Calculations on Cu2P2Zr (P-3m1) with HSEsol yield a formation energy from the elements of -0.80 eV per atom.